DFT results

| formula | space group | functional | ΔE(VB1–VB2) [eV] |
|---|---|---|---|
| Zn2AsI | I-42d | r2SCAN+rVV10 | 0.00 |
| gamma-TaON | - | r2SCAN meta-GGA | 0.31 |
| tetragonal Cs2ZnF4 | I4/mmm | r2SCAN meta-GGA | 0.07 |
| monoclinic CsLiBeBr4 | P21/m | r2SCAN+rVV10 | 0.60 |
| rhombohedral Ag3VSeS3 | R3m | r2SCAN+rVV10 | 0.00 |
| triclinic C2H18N18 | P-1 | r2SCAN+rVV10 | 0.00 |
| triclinic C6H9N5Pd | P-1 | r2SCAN+rVV10 | 0.50 |
| orthorhombic Rb2SnBr3Cl | Immm | r2SCAN+rVV10 | 2.42 |
| La7Nb3W4O30 | P-1 | r2SCAN meta-GGA | 0.01 |
| hexagonal CsSb4O6Br | P6/mmm | r2SCAN+rVV10 | 0.11 |
| BaYCuTe3 | P21/m | r2SCAN+rVV10 | 0.10 |
| orthorhombic RbLiY2Se4 | Cmcm | r2SCAN+rVV10 | 0.00 |
| trigonal NaVTeO6 | P-31c | r2SCAN meta-GGA | 0.00 |
| tetragonal Fr2ScF5 | P4/mmm | r2SCAN meta-GGA | 0.10 |
| orthorhombic SrTeS3 | Pna21 | r2SCAN+rVV10 | 0.34 |
| KNaTl2O2 | Cm | r2SCAN meta-GGA | 0.89 |
| Ba2CaUO6 | P21/c | r2SCAN meta-GGA | 0.00 |
| melilite-type Ho2Be2SiO7 | - | r2SCAN meta-GGA | 0.00 |
| orthorhombic Sr5Al2As6 | Pbam | r2SCAN+rVV10 | 0.00 |
| orthorhombic RbDy2Ag3Te5 | Cmcm | r2SCAN+rVV10 | 0.11 |
| orthorhombic KSc(SeO3)2 | Pnma | r2SCAN meta-GGA | 0.19 |
| Sr2ZnWO6 | I4/m | r2SCAN meta-GGA | 0.00 |
| orthorhombic RbSi2O4(OH) | Pna21 | r2SCAN meta-GGA | 0.00 |
| Y2ScN3 | Immm | r2SCAN meta-GGA | 0.00 |
| trigonal Ag5MgSbO6 | P-31c | r2SCAN meta-GGA | 0.00 |
| monoclinic Rb2Sb4S7 | P21/c | r2SCAN+rVV10 | 0.07 |
| rhombohedral CsNaGa2H8 | R-3 | r2SCAN meta-GGA | 0.03 |
| monoclinic PbSe2O5 | P21/c | r2SCAN meta-GGA | 0.00 |
| monoclinic Hg2SBrCl | C2/m | r2SCAN+rVV10 | 0.00 |
| hexagonal Na6ZnS4 | P63mc | r2SCAN meta-GGA | 0.10 |
| monoclinic CsSeO3F | P21/c | r2SCAN meta-GGA | 0.00 |
| orthorhombic KBeF3 | P212121 | r2SCAN meta-GGA | 0.00 |